Computed values

tetragonal Pt1 Ta4 (I4/m, #87), neutral Ta on the Pt site, 25 atoms/cell
functional: BEEF-vdW
density of electronic states g(E) within roughly 0.4 eV on either side of the Fermi level: 0.796 states/eV per atom

B20 PtAl, Mg-on-Al substitution, 25% Mg doping
functional: HSE03+SOC
density of electronic states g(E) within roughly 0.4 eV on either side of the Fermi level: 0.326 states/eV per atom

trigonal Ni3 Si4 Ti2 (P-3m1, #164), Zr-on-Ti substitution, 1 in every 8 substituted
functional: PBEsol
density of electronic states g(E) within roughly 0.4 eV on either side of the Fermi level: 0.435 states/eV per atom

La2Ni3Pd3Au (Cm)
functional: r2SCAN
density of electronic states g(E) within roughly 0.4 eV on either side of the Fermi level: 0.729 states/eV per atom

orthorhombic ordered Mg0.5Zn0.5Pd (Immm, #71)
functional: HSE06
density of electronic states g(E) within roughly 0.4 eV on either side of the Fermi level: 0.203 states/eV per atom

rhombohedral ordered ScTe0.5S0.5 (R3m, #160), neutral S on the Te site, 28 atoms/cell
functional: LDA
remark: doubtful: the average over energy may be far from the value at the Fermi level itself, and can even change the other way
density of electronic states g(E) within roughly 0.4 eV on either side of the Fermi level: 0.427 states/eV per atom

trigonal Mo3 Nb1 Se4 Te4 (P3m1, #156), I-on-Te substitution (site 2 of 4), 25% I doping
functional: BEEF-vdW
remark: doubtful: the average over energy may be far from the value at the Fermi level itself, and can even change the other way
density of electronic states g(E) within roughly 0.4 eV on either side of the Fermi level: 0.231 states/eV per atom

orthorhombic Sn1 Zn2 Zr5 (Fmmm, #69)
functional: LDA
density of electronic states g(E) within roughly 0.4 eV on either side of the Fermi level: 1.340 states/eV per atom

tetragonal Cl5 Cs2 Zn1 (P4/mmm, #123)
functional: LDA
density of electronic states g(E) within roughly 0.4 eV on either side of the Fermi level: 0.831 states/eV per atom

rhombohedral C5 Ti2 W1 Zr2 (R3m, #160), neutral W-site vacancy, 40 atoms/cell
functional: r2SCAN
density of electronic states g(E) within roughly 0.4 eV on either side of the Fermi level: 0.222 states/eV per atom

tetragonal Hf1 Ni2 Si2 (I4/mmm, #139), Ga-on-Ni substitution, 1 in every 10 substituted
functional: HSE03
density of electronic states g(E) within roughly 0.4 eV on either side of the Fermi level: 0.308 states/eV per atom

Li2Tl (Cmcm), In substituting for Tl, 1 in 12
functional: HSE06
density of electronic states g(E) within roughly 0.4 eV on either side of the Fermi level: 0.259 states/eV per atom